r²SCAN+rVV10 gives Tl₃ScS₃ (P2₁/m, monoclinic) a Tl 6s orbital occupancy per atom of 1.8, an occupied Tl 6s band centre relative to the VBM of -4.63 eV, a Tl 6p orbital occupancy per atom of 1.1, a Sc 3d orbital occupancy per atom of 1.6, a S 3p orbital occupancy per atom of 4.7 and an occupied S 3p band centre relative to the VBM of -2.39 eV.
r2SCAN gives Ba₂Pt₃AuZn₄ (P4̄m2, tetragonal) a Zn 3d orbital occupancy per atom of 10 and a normalized first moment of the occupied Zn 3d projected density of states about EF of -7.32 eV.